Simulation summary

When LiCo3Fe7GeO16 in #160 is calculated with r²SCAN+U, the G is 70 GPa and the modulus of elasticity is 184 GPa.

We ran r²SCAN+U on Sn2MoO6 in Cc (remark: not an altermagnet) and found that its transport spin polarization for the optimal current direction is 0.00 %, its maximum altermagnetic splitting ΔE_max is 0.00 eV and its mean altermagnetic band splitting is 0.000 eV.

We ran r2SCAN on V3W5Cu2 in #129 and found that its decomposition energy ΔEd (compound minus competing phases) is 21 meV per atom.

We ran r2SCAN on Zr3O2 in #44 and found that its average volume per atom is 15 Å3/atom.